compound  symmetry  system  theory  remark  result
CsCl-type FeSi  -  tin substitutional on iron (Sn$_{\mathrm{Fe}}$), site fraction 1/16  PBEsol  -  density of states within about 0.4 eV of the Fermi level 0.649 states/eV per atom; spin polarisation near the Fermi level 12.18 %; net spin moment of the cell 1.214 μB; largest spin moment on one atom 0.305 μB
NiCu$_3$  #123  neutral nickel vacancy (V$_{\mathrm{Ni}}$), 32 atoms per supercell  r2SCAN+rVV10  doubtful: the cells may be in different spin or electronic states, so their differences needn't come from the stated change  density of states within about 0.4 eV of the Fermi level 0.584 states/eV per atom
Ge$_3$Si$_5$C$_6$  #8  neutral silicon-on-germanium antisite (Si$_{\mathrm{Ge}}$) (next to 2 C), 42 atoms per supercell  HSE06  -  density of states within about 0.4 eV of the Fermi level 0.099 states/eV per atom
Cu$_2$In  #227  gallium substitutional on indium (Ga$_{\mathrm{In}}$), site fraction 1/8  vdW-DF-cx  doubtful  density of states within about 0.4 eV of the Fermi level 0.283 states/eV per atom
Zr$_5$Ni$_3$  #115  -  HSE06  -  density of states within about 0.4 eV of the Fermi level 0.608 states/eV per atom
TaW5Mo3  P-1  neutral Mo vacancy (site 3 of 4), 36-atom cell  r2SCAN  -  density of states within about 0.4 eV of the Fermi level 0.487 states/eV per atom
MgY$_2$Ni  #123  aluminum substitutional on nickel (Al$_{\mathrm{Ni}}$), 12.5% Al doping  PBEsol  -  density of states within about 0.4 eV of the Fermi level 0.788 states/eV per atom
WNi3Pt3Cu5  Cm  -  OFR2  doubtful: the average over energy may be far from the value at the Fermi level itself, and can even change the other way  density of states within about 0.4 eV of the Fermi level 0.593 states/eV per atom
CoPtNiAl  #8  tin substitutional on aluminum (Sn$_{\mathrm{Al}}$), site fraction 1/9  r2SCAN+rVV10  -  density of states within about 0.4 eV of the Fermi level 0.777 states/eV per atom; spin polarisation near the Fermi level -47.44 %; net spin moment of the cell 22 μB; largest spin moment on one atom 1.790 μB
MnCo$_5$Ni$_2$  #123  neutral nickel vacancy (V$_{\mathrm{Ni}}$) (next to 12 Co), 32 atoms per supercell  PBEsol  -  density of states within about 0.4 eV of the Fermi level 1.267 states/eV per atom; spin polarisation near the Fermi level -24.10 %; net spin moment of the cell 47.29 μB; largest spin moment on one atom 2.777 μB
La$_2$IrRh$_3$Ga$_4$  #115  neutral interstitial nitrogen atom (N$_{\mathrm{i}}$), 30 atoms per supercell  HISS  -  density of states within about 0.4 eV of the Fermi level 0.332 states/eV per atom
Ru$_7$Rh$_5$  #156  iron substitutional on rhodium (Fe$_{\mathrm{Rh}}$) (site 4 of 5), 6.67% Fe doping  r2SCAN  -  density of states within about 0.4 eV of the Fermi level 0.984 states/eV per atom; spin polarisation near the Fermi level 1.50 %; net spin moment of the cell 1.916 μB; largest spin moment on one atom 3.179 μB
Ir$_2$Rh$_3$  #2  neutral iridium vacancy (V$_{\mathrm{Ir}}$) (next to 5 Ir and 7 Rh), 30 atoms per supercell  r2SCAN+SOC  -  density of states within about 0.4 eV of the Fermi level 1.130 states/eV per atom
Si6C  R3m  neutral Si interstitial, 42-atom cell  PBEsol  -  density of states within about 0.4 eV of the Fermi level 0.168 states/eV per atom
MgLaAg  #189  -  PBEsol  -  density of states within about 0.4 eV of the Fermi level 0.952 states/eV per atom
ZrMo3S8  P-6m2  Bi substituting for Mo (site 2 of 2), 1 in 9  GFN1-xTB (tight binding)  -  density of states within about 0.4 eV of the Fermi level 0.202 states/eV per atom